chalcopyrite AgGaS2 by DD-RSH-CAM with spin-orbit coupling → calculated VBM–CBM gap 2.8 eV; vs lab value: band gap 2.7 eV (chalcopyrite, 298 K)
TlMn2S4 in P2/m, No. 10 by HSEsol → calculated VBM–CBM gap 0.0 eV
wurtzstannite Cu2CdGeS4 by r²SCAN → calculated VBM–CBM gap 0.8 eV; vs lab value: band gap 2.05 eV (orthorhombic)
Cu2ZnSiTeS3 in Pmn21, No. 31 by HSE06 → calculated VBM–CBM gap 1.8 eV
PaZnGa in P63/mmc, No. 194 by r²SCAN → calculated VBM–CBM gap 0.0 eV
CuCd3InS5 in P1, No. 1 by r²SCAN → calculated VBM–CBM gap 0.7 eV
BaSr2Ti2O7 in I4/mmm, No. 139 by HSE06 → calculated VBM–CBM gap 3.4 eV
Mg2GaSbO6 in R3, No. 146 by HSE06 → calculated VBM–CBM gap 4.5 eV
Ba3Mn2O8 in R-3m, No. 166 by HSE06 → calculated VBM–CBM gap 3.6 eV
Sr6Sn2ON in Fm-3m, No. 225 by r²SCAN → calculated VBM–CBM gap 0.0 eV
CsGdSiS4 in P212121, No. 19 by r²SCAN → calculated VBM–CBM gap 3.0 eV
CsBeBr3 in R3m, No. 160 by r²SCAN+rVV10 → calculated VBM–CBM gap 4.7 eV
CuCdAlTe3 in Cm, No. 8 by HSE06 → calculated VBM–CBM gap 1.5 eV
In3AsSe6 in P-1, No. 2 by DD-r²SCANH with spin-orbit coupling → calculated VBM–CBM gap 1.6 eV
Ga4Sb3As in I-42m, No. 121 by HSE06 → calculated VBM–CBM gap 0.9 eV; vs lab value: GaAs0.25Sb0.75 (alloy, F-43m): band gap 0.68 eV (polycrystal, 300 K, optical)
LiTiVO4 in P43, No. 78 by r²SCAN+U → calculated VBM–CBM gap 1.3 eV
SrThN2 in R-3m by HSE06 → calculated VBM–CBM gap 1.9 eV
BaCd4Ge2 in P42/mnm by r²SCAN → calculated VBM–CBM gap 0.0 eV
monoclinic BiScO3 by HSE06 → calculated VBM–CBM gap 3.9 eV
NaInSe2 in R-3m by HSE06 → calculated VBM–CBM gap 1.8 eV
ZnBeGe2N4 in Pc, No. 7 by G0W0 with spin-orbit coupling → calculated VBM–CBM gap 4.3 eV
Ba4Hf3O10 in I4/mmm, No. 139 by HSE06 → calculated VBM–CBM gap 5.2 eV
Li2Tl2GeTe4 in Ibam by HSE06 → calculated VBM–CBM gap 0.9 eV
HgCd2Zn2Se5 in I-4m2, No. 119 by r²SCAN → calculated VBM–CBM gap 0.8 eV